Simulation summary

Calculations on a two-dimensional structure of MoS$_{3}$ (both in-plane lattice constants changed by -0.5%) with GGA-PBEsol (remark: doubtful: the cell may not be fully relaxed) yield a mean distance to the nearest neighbour of 2.187 Å, a height between the outermost atoms of 6.178 Å, a shortest distance from S to its first shell of neighbours of 2.097 Å and a longest distance from S to its first shell of neighbours of 2.467 Å.
Calculations on Fe$_{3}$Al$_{3}$Se$_{4}$O$_{4}$ (R3m) (using the Fe$_{3}$Al$_{3}$S$_{4}$O$_{4}$ cell parameters) with GGA-PBE yield a mean distance to the nearest neighbour of 2.055 Å and a mean distance from the Se site to its 4 nearest neighbours of 2.404 Å.
Calculations on SiGe$_{5}$N$_{8}$ (Pm) (shear strain of +2.25% between the [010] and [001] directions) with GGA-PBEsol yield a mean distance to the nearest neighbour of 1.805 Å, a shortest distance from N to its first shell of neighbours of 1.739 Å and a longest distance from N to its first shell of neighbours of 1.872 Å.
With GGA-PBE, we obtain for SiC$_{7}$ (P$\bar{4}$3m) (under biaxial strain of +2.4% in the (001) plane, other dimensions fixed) a mean distance to the nearest neighbour of 1.658 Å, a shortest distance from C to its first shell of neighbours of 1.636 Å and a longest distance from C to its first shell of neighbours of 1.788 Å.
Calculations on TaNb$_{4}$C$_{5}$ (Amm2) (using the TaNb$_{4}$N$_{5}$ cell parameters) with r²SCAN yield a mean distance to the nearest neighbour of 2.228 Å and a mean distance from the C site to its 6 nearest neighbours of 2.230 Å.
With GGA-PBE, we obtain for HgMnTe$_{2}$ (R3m) (using the CdMnTe$_{2}$ cell parameters) a mean distance to the nearest neighbour of 2.768 Å and a mean distance from the Hg site to its 4 nearest neighbours of 2.865 Å.
Calculations on Mg$_{2}$CuGeO$_{4}$ (Cm) (uniaxial strain ∥ [001]: +1.5%, transverse dimensions constant) with rev-vdW-DF2 yield a mean distance to the nearest neighbour of 2.029 Å, a shortest distance from Mg to its first shell of neighbours of 2.023 Å and a longest distance from Mg to its first shell of neighbours of 2.160 Å.
With GGA-PBE, we obtain for Ba4SbNbS8 (C2/m) (remark: doubtful: the k-mesh, or the interpolation on it, may be too coarse) a mean distance to the nearest neighbour of 2.678 Å, a shortest distance from Ba to its first shell of neighbours of 3.011 Å and a longest distance from Ba to its first shell of neighbours of 3.656 Å.
With GGA-PBEsol, we obtain for a two-dimensional structure of ZrSSe a mean distance to the nearest neighbour of 2.580 Å, a height between the outermost atoms of 3.219 Å, a lattice constant a of 3.686 Å, a lattice constant b of 6.379 Å and a mean distance from the Zr site to its 6 nearest neighbours of 2.613 Å.
With r²SCAN, we obtain for ZrN (P6$_{3}$/mmc) (under biaxial strain of -1.5% in the (11$\bar{2}$0) plane, other dimensions fixed) a mean distance to the nearest neighbour of 2.259 Å, a shortest distance from Zr to its first shell of neighbours of 2.259 Å and a longest distance from Zr to its first shell of neighbours of 2.278 Å.
Calculations on Fe3PdNi2 (C2/m) (+2% biaxial strain in the (001) plane, other dimensions held) with GGA-PBEsol yield a mean distance to the nearest neighbour of 2.491 Å, a shortest distance from Pd to its first shell of neighbours of 2.599 Å and a longest distance from Pd to its first shell of neighbours of 2.638 Å.
Calculations on Mn$_{2}$FeNi$_{3}$ (Pmmm) (shear strain of +6.75% between the [010] and [100] directions) with GGA-PBEsol yield a mean distance to the nearest neighbour of 2.425 Å, a shortest distance from Fe to its first shell of neighbours of 2.411 Å and a longest distance from Fe to its first shell of neighbours of 2.629 Å.